First-principles data

compound & case & theory & shortest Nb-F distance (center to ligand) [Å] & longest Nb-F distance (center to ligand) [Å] & Nb-N distance [Å] & smallest F-Nb-F angle [degrees] & largest F-Nb-F angle [degrees] & smallest F-Nb-N angle [degrees] \\
\hline
gaseous NbF5(NHMe2) & name: (dimethylamine)pentafluoroniobium & ωB97X-D3(BJ) & 1.848 & 1.874 & 2.327 & 88 & 163 & 79 \\